First-principles data

Q: What does RPBE ΔSCF on r2SCAN+rVV10 geometries give for a C atom (in C8H13Pt; bonded to 3 C, and to Mo of the surface) of the adsorbed product of the step Pt(MeCp)Me3 → Pt(MeCp)Me2* + Me* on pristine Mo(110) (θ = 0.89 nm⁻²) (remark: its lab check passed, but had no case like this; the product may have lower forms)?
A: The C 1s XPS peak position on a Fermi-referenced binding-energy scale calibrated with one measured line is 284.04 eV.

Task: estimate the HSE06 result for a phosphorus dopant on an oxygen site (PO) in monoclinic Ga$_2$O$_3$ (at the 4i position with 3 Ga nearest neighbours at 1.87 Å on average) (remark: the host's gap may be too narrow; not checked against measurements).
Answer: E(+/−) - E$_{VBM}$ 3.72 eV and E$_{CBM}$ - E(+/−) 0.50 eV

Q: What does LAK on r2SCAN geometries give for an O atom (bonded to 4 In; 3.26 Å from the defect) at an O vacancy (charge +2; the missing O was bonded to 2 In, 1 Ga and 1 Zn; nearest metals In at 2.3 Å, In at 2.3 Å, Zn at 2.5 Å, Ga at 2.9 Å and In at 3.3 Å) in a-InGaZnO (In:Ga:Zn = 5:1:3) (remark: such values missed their lab check; a learned potential made the glass; the structure isn't a minimum in HSE06; includes a lasting rearrangement of the glass)?
A: The nuclear quadrupole coupling constant C_Q of ¹⁷O is -2.69 MHz.

Task: estimate the HSE06 result for Na on Zn's site in wurtzite ZnO (P63mc) (charge -1).
Answer: smallest eigenvalue of the on-site force-constant matrix of Na 5.9 eV/Å², intermediate principal on-site spring constant k$_{mid}$ of sodium 6.8 eV/Å² and largest eigenvalue of the on-site force-constant matrix of Na 6.8 eV/Å²

Task: estimate the r2SCAN on HSE06 geometries result for the nitrogen-carbon pair (NO–CSi) in α-quartz SiO$_2$ (P3$_2$21, no. 154) (charge 0, spin 1/2, about C1 symmetry, nucleus: Si with 3 O at 1.61 to 1.62 Å and 1 N at 1.74 Å, 1.74 Å from the atom with the most spin) (remark: the isotropic part lacks core polarization).
Answer: ²⁹Si a$_{iso}$ 42.1 MHz and ²⁹Si anisotropic HFCC A$_{aniso}$ (A∥ = A$_{iso}$ + 2A_aniso) -0.99 MHz

Task: estimate the ωB97M-V//ωB97X-D3(BJ) result for the gas-phase dissociation Nb(O)Me2⁻ → Nb(O)Me + CH3⁻ (remark: not checked against measurements; a ground state's spin is unsure).
Answer: dissociation energy at 0 K 3.99 eV

Task: estimate the rev-vdW-DF2//r2SCAN+rVV10 result for the reaction Hf(MeCp)2Me2 → Hf(MeCp)2Me* + Me* (Hf(MeCp)2Me2 = dimethylbis(methylcyclopentadienyl)hafnium) on hydroxylated monoclinic ZrO2(-111), with 4.5 bridging OH per nm² (1.33 nm² cell) (remark: r2SCAN+rVV10 missed its lab check on barriers).
Answer: barrier height measured from the adsorbed state 0.64 eV and transition-state energy relative to the separated reactants -0.28 eV

Q: What does GGA-PBEsol give for rutile TiO$_2$ with 4 In_Ti and 2 V_O per 8-f.u. cell (lowest arrangement found, stress-free, space group Imma) (remark: not checked against measurements; the rutile cell is probably only metastable)?
A: The ω$_{min}$ of the optical phonons at Γ (22-atom cell, nonanalytic term excluded) is 86 cm⁻¹ and the Gamma-point frequency of the top optical branch (22-atom cell, nonanalytic term omitted) is 791 cm⁻¹.

Task: estimate the GGA-PBEsol result for Rh_2 on TiN(111) with the next N plane completely substituted by O (no chemical reaction with the support) (remark: the same calculation in r2SCAN+rVV10 missed its lab check; rests on an intact structure that is metastable against reacting with the surface; an idealized termination).
Answer: energy of the heaped or upright form less the flat-lying form 1.12 eV

Task: estimate the r²SCAN result for a vacancy of O next to interstitial H in bixbyite In2O3 (Ia-3) (net spin 1 μB at charge +2 and 0 μB at charge +1, in a metastable form at charge +1) (remark: one charge is never the lowest (negative U); the pair isn't bound at some charges).
Answer: ΔQ in the one-dimensional configuration coordinate diagram (+2/+1) 2.42 amu^½ Å and max. atomic displacement, +2/+1 0.12 angstrom

Q: What does r²SCAN give for As on O's site in HfO2 (Pca21) (on the 4a site with 3 Hf + 1 O neighbours at a mean 2.21 Å)?
A: The net atomic charge of As from Bader analysis, defect charge state +5 is 1.69 e, the net atomic charge of As from Bader analysis, defect charge state +3 is 0.65 e, the net atomic charge of As from Bader analysis, defect charge state +1 is -0.38 e, the net atomic charge of As from Bader analysis, defect charge state 0 is -0.87 e and the net atomic charge of As from Bader analysis, defect charge state -1 is -1.32 e.

Q: What does HSE06 give for NiYGe$_3$ (Cmmm, no. 65) (after r2SCAN structural relaxation, unit cell with a < c < b)?
A: The a-axis ρ₀λ figure of merit in the constant-mean-free-path approximation is 15.5 ×10⁻¹⁶ Ω m², the ρλ along the b axis at constant λ is 59.5 ×10⁻¹⁶ Ω m², the resistivity–mean free path product for transport along c, constant-λ approximation is 17.1 ×10⁻¹⁶ Ω m² and the ρλ (constant λ, from direction-averaged σ) is 21.5 ×10⁻¹⁶ Ω m².